CaPt2Zn3 (space group Cmcm)
functional: r2SCAN
D<sub>calc</sub>: 9.34 g/cm³
cohesive energy per atom: 3.58 eV atom⁻¹
density of states at the Fermi level: 0.27 per eV per atom

SrCa2(O2)3 (space group P-62m)
functional: r2SCAN
D<sub>calc</sub>: 3.24 g/cm³
energy relative to competing phases: 134 meV/atom
cohesive energy per atom: 4.55 eV atom⁻¹

CuAl<sub>2</sub>PN<sub>4</sub> (space group I-42m)
functional: r2SCANh
average volume per atom: 9.9 Å³/atom

K<sub>2</sub>LiLuSb<sub>2</sub> (space group P-4m2)
functional: r2SCAN
net spin moment: 0.00 Bohr magnetons per atom

Cs<sub>3</sub>Sb<sub>2</sub>I<sub>9</sub> (space group P-3m1)
functional: PBE
D<sub>calc</sub>: 4.27 g/cm³
energy relative to competing phases: 6 meV/atom
cohesive energy per atom: 2.30 eV atom⁻¹

AgVP<sub>2</sub>S<sub>6</sub> (space group P2/c)
functional: r2SCAN
ΔE<sub>f</sub>: -0.53 eV atom⁻¹

Na8La2O7 (space group R-3m)
functional: r2SCAN
average volume per atom: 14.7 Å³/atom

NdVGe<sub>3</sub> (space group P6<sub>3</sub>/mmc)
functional: r2SCAN
average volume per atom: 19.2 Å³/atom